Relaxed structures from a DFT study of C on S's site next to Se on S's site in MoS2 (P63/mmc); 2H polytype, at the measured lattice

They can include metastable forms, forms that only their symmetry keeps from distorting, and reference structures, such as a clean host or a free molecule. Many lattices were held, and may come from another functional. Learned potentials proposed many of the starting structures, and made any amorphous part.

A supercell with the defect (1 C, 24 Mo, 46 S and 1 Se atoms), relaxed in r2SCAN:
72
Lattice="0 10.9777 0 9.507 -5.4889 0 -3.169 0 -12.324" pbc="T T T"
S 6.298 -1.84 -10.81
S -1.574 0.908 -10.826
S 1.608 0.885 -10.808
S 4.725 0.885 -10.808
S 0.001 3.66 -10.831
S 3.167 3.666 -10.821
S 6.334 3.661 -10.831
S -1.599 6.396 -10.827
S 1.596 6.435 -10.807
S 4.738 6.435 -10.807
S 0.035 9.14 -10.81
C 3.167 -1.837 -10.074
Mo 6.349 -3.671 -9.268
Mo 0.009 1.829 -9.276
Mo 3.166 1.837 -9.262
Mo 6.323 1.829 -9.278
Mo -1.592 4.56 -9.277
Mo 1.575 4.578 -9.272
Mo 4.757 4.578 -9.271
Mo -0.018 7.307 -9.27
Mo -1.583 10.05 -9.276
Mo 1.589 -0.923 -9.217
Mo 4.743 -0.924 -9.218
Mo 3.166 7.32 -9.211
S 6.367 -1.848 -7.705
S -1.569 0.903 -7.722
S 1.576 0.944 -7.703
S 4.758 0.944 -7.704
S -0.005 3.655 -7.728
S 3.167 3.675 -7.719
S 6.338 3.655 -7.728
S -1.605 6.392 -7.723
S 1.551 6.381 -7.702
S 4.781 6.381 -7.702
S -0.034 9.13 -7.705
Se 3.167 -1.833 -7.435
S 6.341 -3.654 -4.619
S 1.581 -0.904 -4.609
S 4.757 -0.903 -4.612
S 7.925 -0.906 -4.62
S 0.001 1.838 -4.616
S 3.17 1.839 -4.615
S 6.339 1.838 -4.617
S 1.584 4.583 -4.616
S 4.755 4.582 -4.617
S 7.923 4.582 -4.618
S -0.001 7.325 -4.615
S 3.169 7.32 -4.608
Mo 7.924 -4.565 -3.063
Mo 3.172 -1.822 -3.06
Mo 6.342 -1.823 -3.068
Mo 1.586 0.925 -3.059
Mo 4.756 0.924 -3.06
Mo 7.922 0.921 -3.062
Mo 0 3.668 -3.062
Mo 3.17 3.669 -3.063
Mo 6.34 3.667 -3.063
Mo 1.583 6.41 -3.058
Mo 4.759 6.411 -3.06
Mo -0.001 9.155 -3.06
S 6.34 -3.646 -1.508
S 1.586 -0.908 -1.508
S 4.761 -0.91 -1.508
S 7.918 -0.91 -1.508
S -0.001 1.839 -1.508
S 3.171 1.839 -1.509
S 6.339 1.837 -1.509
S 1.584 4.579 -1.508
S 4.755 4.582 -1.51
S 7.922 4.583 -1.51
S -0.002 7.325 -1.508
S 3.171 7.326 -1.507

A supercell with the defect (1 C, 24 Mo, 46 S and 1 Se atoms), relaxed in HSE06:
72
Lattice="0 10.9777 0 9.507 -5.4889 0 -3.169 0 -12.324" pbc="T T T"
S 6.301 -1.839 -10.794
S -1.578 0.908 -10.809
S 1.605 0.885 -10.791
S 4.726 0.885 -10.791
S 0 3.659 -10.816
S 3.166 3.661 -10.803
S 6.333 3.66 -10.816
S -1.597 6.397 -10.81
S 1.595 6.431 -10.79
S 4.737 6.431 -10.79
S 0.032 9.14 -10.793
C 3.166 -1.839 -10.025
Mo 6.346 -3.67 -9.266
Mo 0.007 1.831 -9.275
Mo 3.165 1.833 -9.259
Mo 6.324 1.831 -9.276
Mo -1.591 4.56 -9.276
Mo 1.572 4.576 -9.271
Mo 4.758 4.576 -9.27
Mo -0.016 7.308 -9.268
Mo -1.586 10.049 -9.275
Mo 1.576 -0.917 -9.21
Mo 4.755 -0.918 -9.212
Mo 3.165 7.304 -9.204
S 6.372 -1.847 -7.717
S -1.571 0.903 -7.738
S 1.572 0.947 -7.714
S 4.761 0.947 -7.715
S -0.005 3.655 -7.742
S 3.166 3.672 -7.736
S 6.337 3.654 -7.742
S -1.604 6.392 -7.739
S 1.548 6.375 -7.714
S 4.783 6.375 -7.713
S -0.04 9.13 -7.716
Se 3.166 -1.834 -7.465
S 6.342 -3.653 -4.604
S 1.583 -0.904 -4.597
S 4.757 -0.903 -4.6
S 7.926 -0.905 -4.605
S 0.002 1.839 -4.602
S 3.17 1.84 -4.601
S 6.34 1.839 -4.602
S 1.585 4.583 -4.601
S 4.756 4.583 -4.602
S 7.924 4.583 -4.602
S 0 7.326 -4.601
S 3.17 7.323 -4.597
Mo 7.925 -4.565 -3.064
Mo 3.172 -1.821 -3.064
Mo 6.342 -1.822 -3.07
Mo 1.586 0.926 -3.062
Mo 4.756 0.924 -3.063
Mo 7.923 0.922 -3.064
Mo 0.001 3.668 -3.064
Mo 3.171 3.669 -3.065
Mo 6.34 3.668 -3.065
Mo 1.585 6.411 -3.062
Mo 4.759 6.412 -3.063
Mo 0 9.156 -3.063
S 6.341 -3.646 -1.527
S 1.586 -0.907 -1.527
S 4.76 -0.909 -1.528
S 7.92 -0.909 -1.527
S 0 1.839 -1.526
S 3.172 1.84 -1.527
S 6.34 1.838 -1.527
S 1.585 4.581 -1.526
S 4.755 4.583 -1.528
S 7.923 4.583 -1.528
S -0.001 7.326 -1.526
S 3.172 7.327 -1.526

A supercell with the defect (1 C, 24 Mo, 46 S and 1 Se atoms), relaxed in PBEsol:
72
Lattice="0 10.9777 0 9.507 -5.4889 0 -3.169 0 -12.324" pbc="T T T"
S 6.298 -1.842 -10.809
S -1.576 0.905 -10.827
S 1.606 0.882 -10.806
S 4.724 0.882 -10.807
S 0 3.656 -10.832
S 3.166 3.662 -10.821
S 6.332 3.658 -10.832
S -1.6 6.393 -10.828
S 1.596 6.43 -10.805
S 4.735 6.43 -10.805
S 0.033 9.138 -10.809
C 3.165 -1.841 -10.068
Mo 6.348 -3.674 -9.272
Mo 0.007 1.826 -9.28
Mo 3.164 1.834 -9.264
Mo 6.322 1.826 -9.282
Mo -1.593 4.557 -9.281
Mo 1.573 4.575 -9.274
Mo 4.756 4.575 -9.274
Mo -0.019 7.304 -9.274
Mo -1.585 10.046 -9.28
Mo 1.585 -0.925 -9.217
Mo 4.744 -0.926 -9.218
Mo 3.164 7.313 -9.21
S 6.368 -1.852 -7.711
S -1.57 0.9 -7.729
S 1.574 0.942 -7.708
S 4.757 0.942 -7.709
S -0.006 3.651 -7.735
S 3.165 3.672 -7.726
S 6.337 3.651 -7.735
S -1.605 6.389 -7.731
S 1.548 6.377 -7.708
S 4.782 6.377 -7.707
S -0.037 9.125 -7.71
Se 3.166 -1.836 -7.435
S 6.342 -3.652 -4.614
S 1.583 -0.901 -4.605
S 4.757 -0.9 -4.61
S 7.927 -0.902 -4.614
S 0.003 1.841 -4.61
S 3.17 1.843 -4.609
S 6.34 1.842 -4.611
S 1.585 4.587 -4.609
S 4.757 4.585 -4.61
S 7.924 4.584 -4.611
S 0.001 7.328 -4.608
S 3.17 7.325 -4.605
Mo 7.926 -4.562 -3.06
Mo 3.173 -1.818 -3.06
Mo 6.343 -1.82 -3.067
Mo 1.587 0.928 -3.056
Mo 4.757 0.927 -3.058
Mo 7.924 0.925 -3.059
Mo 0.001 3.671 -3.059
Mo 3.171 3.672 -3.059
Mo 6.341 3.671 -3.059
Mo 1.585 6.414 -3.055
Mo 4.76 6.415 -3.059
Mo 0.001 9.158 -3.058
S 6.341 -3.644 -1.511
S 1.588 -0.906 -1.509
S 4.761 -0.907 -1.512
S 7.92 -0.907 -1.511
S 0 1.842 -1.508
S 3.172 1.842 -1.509
S 6.34 1.84 -1.508
S 1.585 4.583 -1.507
S 4.756 4.586 -1.509
S 7.924 4.586 -1.51
S -0.001 7.329 -1.507
S 3.173 7.33 -1.508

A supercell with the defect (1 C, 24 Mo, 46 S and 1 Se atoms), relaxed in RPBE:
72
Lattice="0 10.9777 0 9.507 -5.4889 0 -3.169 0 -12.324" pbc="T T T"
S 6.297 -1.842 -10.824
S -1.575 0.906 -10.84
S 1.608 0.882 -10.822
S 4.724 0.882 -10.822
S 0 3.657 -10.845
S 3.167 3.663 -10.834
S 6.333 3.659 -10.845
S -1.6 6.394 -10.841
S 1.597 6.433 -10.821
S 4.737 6.433 -10.82
S 0.036 9.138 -10.824
C 3.166 -1.84 -10.089
Mo 6.349 -3.673 -9.27
Mo 0.009 1.826 -9.278
Mo 3.165 1.834 -9.262
Mo 6.322 1.826 -9.279
Mo -1.593 4.558 -9.279
Mo 1.574 4.576 -9.273
Mo 4.757 4.576 -9.272
Mo -0.018 7.304 -9.271
Mo -1.583 10.047 -9.278
Mo 1.588 -0.925 -9.218
Mo 4.743 -0.926 -9.219
Mo 3.165 7.316 -9.212
S 6.367 -1.851 -7.693
S -1.569 0.901 -7.711
S 1.576 0.942 -7.69
S 4.757 0.942 -7.691
S -0.005 3.653 -7.716
S 3.166 3.673 -7.707
S 6.338 3.652 -7.716
S -1.605 6.389 -7.712
S 1.549 6.379 -7.69
S 4.782 6.379 -7.69
S -0.034 9.126 -7.693
Se 3.167 -1.835 -7.421
S 6.341 -3.652 -4.63
S 1.582 -0.902 -4.621
S 4.758 -0.901 -4.624
S 7.925 -0.904 -4.631
S 0.001 1.841 -4.628
S 3.17 1.841 -4.627
S 6.339 1.84 -4.629
S 1.584 4.585 -4.628
S 4.756 4.585 -4.629
S 7.923 4.585 -4.629
S -0.001 7.327 -4.627
S 3.17 7.323 -4.621
Mo 7.924 -4.562 -3.061
Mo 3.173 -1.819 -3.059
Mo 6.343 -1.82 -3.065
Mo 1.586 0.928 -3.058
Mo 4.756 0.926 -3.059
Mo 7.923 0.924 -3.06
Mo 0 3.67 -3.061
Mo 3.171 3.671 -3.062
Mo 6.34 3.67 -3.062
Mo 1.584 6.413 -3.058
Mo 4.759 6.414 -3.059
Mo 0 9.157 -3.06
S 6.341 -3.644 -1.492
S 1.586 -0.906 -1.495
S 4.761 -0.908 -1.493
S 7.918 -0.908 -1.493
S -0.001 1.841 -1.494
S 3.171 1.842 -1.495
S 6.339 1.84 -1.495
S 1.584 4.582 -1.495
S 4.755 4.584 -1.496
S 7.923 4.585 -1.497
S -0.002 7.327 -1.494
S 3.172 7.329 -1.494
